diamond(100)-(2×1), with one F on each dimer atom, etch step (*C)2(*CF)CF + H(g) → (*C)2CHF + *CF• (H• breaking the C-C dimer bond), 1.01 nm² cell by r2SCAN+rVV10 => C-H distance at the transition state (a bond that the reaction forms) 1.42 Å, C-C distance at the transition state (a bond that the reaction breaks) 1.75 Å, lower bound on the transition state's imaginary frequency 1077 cm-1
otherwise uncovered (10-10) surface of GaN, reaction CH3* + H* → CH4(g) (recombinative desorption) at two top atoms that face each other across a trough (Ga-CH3 and N-H), 1.32 nm² surface cell by r2SCAN+rVV10 => C-H distance at the transition state (a bond that the reaction forms) 1.35 Å, Ga-C distance at the transition state (a bond that the reaction breaks) 2.22 Å, N-H distance at the transition state (a bond that the reaction breaks) 1.41 Å, lower bound on the transition state's imaginary frequency 1300 cm-1